Computed values

With r2SCAN, we obtain for PbO (plumbous oxide) (Ibam) a net spin moment of 0.00 μB/atom. With r2SCAN, we obtain for HgSc2Se4 (Fd-3m) a net spin moment of 0.00 μB/atom. Calculations on BiAs (bismuth arsenide) (Fm-3m) with r2SCAN+rVV10 yield a net spin moment of 0.00 μB/atom. Calculations on Be2NiO3 (P42/mmc) with HSEsol yield a net spin moment of 0.00 μB/atom. With r2SCAN, we obtain for Na2InIrS4 (P4122) a net spin moment of 0.00 μB/atom. With r2SCAN+rVV10, we obtain for YScSnSe4 (R3m) a net spin moment of 0.00 μB/atom. With r2SCAN, we obtain for AlTi7N8 (Fm-3m) a net spin moment of 0.00 μB/atom. Calculations on NaLiSn2Te3 (R3m) with HSEsol yield a net spin moment of 0.00 μB/atom.